compound; system; functional; remark; result
amorphous In-Ga-Zn-O (In:Ga:Zn = 5:1:6); "H atom (of a hydroxyl; nearest O at 0.994 and 1.73 Å; its O has In at 2.14 Å (which has 5 O), In at 2.20 Å (6 O), Zn at 2.47 Å (5 O)) at interstitial H (charge +1; as a hydroxyl; nearest metals In at 2.5 Å, In at 2.7 Å, In at 2.7 Å, Zn at 2.8 Å and Zn at 3.0 Å)"; LAK on r2SCAN geometries; "such values missed their lab check, which had only other elements; a learned potential made the glass"; "C_Q (e²qQ/h) of ²H 0.205 MHz; asymmetry parameter of the nuclear quadrupole interaction 0.09"
bare NiSi(010), in the setting Pnma, whose b is the shortest axis versus amorphous SiO2 with 4.1 OH per nm²; initial uptake of HfCl4 with no inhibitor, precursor partial pressure 10 Pa; transition-state theory on r2SCAN+rVV10 (no better than guessing on published processes); "this method missed its lab check on sticking probabilities; first steps on ideal surfaces, not a film's selectivity; one patch of a glass that a learned potential made; the limits are for a further step that takes 1 s or no time; the slab has a lower form; this approach missed its lab check on selectivity; uptake on NiSi(010) may be too high"; "lower end of the estimated range of log10 of the NiSi(010) versus SiO2 uptake-rate ratio at 350 °C -3.8; upper bound of the log10 uptake-rate ratio of NiSi(010) to SiO2 at 350 °C 0.0"
SiH(NMe2)3 adsorbed on bare NiSi(010), in the setting Pnma, whose b is the shortest axis; coverage 0.89 per nm², reacted: split into SiC6H18N3 (on Si) and H (on Ni), 1 Si-H bond opened; r2SCAN+rVV10; "not checked against measurements; the thin slab distorts; the surface is metastable, as it has a lower form; other products may be lower"; energy change on reactive adsorption of the gas-phase molecule (negative if exothermic) -2.07 eV
B in place of one Al atom in the top plane of the Al/Rh-terminated RhAl(110) surface; -; rev-vdW-DF2; -; "height h of B above the top atoms of the bare surface -0.60 Å; displacement Δr of B from its nominal lattice site 0.80 Å; shortest d(B–Rh) 2.12 Å; shortest d(B–Al) 2.35 Å; Bader effective charge of B -0.03 e; max. host atom displacement 0.11 Å"